First-principles data

[PBE] Ba3AlAs3 [Cmce], +1.5% shear strain between [010] and [001]: computed Eg (direct) = 0.707 eV
[PBEsol] WO2 (tungsten dioxide) [P4_2/mnm, no. 136], fixed ZrO2 cell: electronic DOS in a window of about ±0.2 eV centered on the Fermi energy = 0.875 states/eV per atom